Calculated properties

compound & case & method & remark & fundamental frequency in the Morse oscillator model [cm^-1] \\
\hline
low-cristobalite SiO₂(101) (single-silanol coverage: 4.9 nm⁻²) & band of the O-H stretch of hydrogen-bonded OH bonded to Hf and Si (one mode per cell) at the reacting site after the step O-HfI3* + H → O-HfI2* + HI (earlier: HfI4 binds at O-H and loses I as HI), simulation cell of 1.6 nm² & r2SCAN+rVV10 & such values missed their lab check in r2SCAN+rVV10; the product may have lower forms; rough for a hydrogen-bonded group & 3325 \\
OH/H-terminated AlN(10-10) (one OH on each surface Al, one H on each surface N) & band of the N-H stretch of weakly hydrogen-bonded NH bonded to three Al (2 modes per cell) at the reacting site before the step O-H* + MoO2Cl2 → O-MoO2Cl* + HCl, simulation cell of 0.9 nm² & r2SCAN+rVV10 & rough for a hydrogen-bonded group & 3170 \\